At the PBE+D4 level, In3GaC6N12 [R3] shows an electron band mass of 0.87 m_e.
At the DFT (PBE) level, the (110) face of V2RuFe [P4/mmm] (d_slab = 8.3 Å) shows a work function of 4.34 eV.
According to DFT (r2SCAN), the (100) face of Cd2SeS [Pmn2_1] (d_slab = 8.6 Å) has a calculated band gap of 1.94 eV.
According to DFT (r2SCAN), the (100) surface of TiIrSi2 [Pmn21] (3.9 Å film) has a work function of 4.76 eV.
According to DFT (r2SCAN), AlIn3N4 [P-43m] has a lattice constant a of 4.837 Å.
At the DFT (PBEsol) level, a (10-10)-oriented film of RuAl2 (~15 Å thick ({211} of the parent cubic lattice), outermost Al replaced by Si) (remark: doubtful) shows a N(E) within ~0.2 eV of EF of 0.609 states/eV per atom.
According to revPBE, LaYAl2O6 [R32] has an electron band mass of 1.44 m_e.
At the DFT (PBEsol) level, Zn substituting for Al in GaAlNAs [P3m1] (11.1% Zn) shows a N(E) within ~0.4 eV of EF of 0.110 states/eV per atom.
According to DFT (r2SCAN), Bi2MnFeO6 [R3] has a maximum site-projected spin moment of 3.726 μB.
At the DFT (PBEsol) level, HfTa2C3 [I4/mmm] shows a ΔHf of -0.81 eV atom⁻¹.
According to HSE06@PBE, HfSn3S4Se4 [Pm] has a calculated band gap of 0.95 eV.
According to PW91, the (110) surface of zinc-blende CdS [F-43m] (4.2 Å film) has a calculated smallest direct gap of 2.094 eV. Experiment gives bulk CdS (cubic, F-43m) a band gap of 2.48 eV.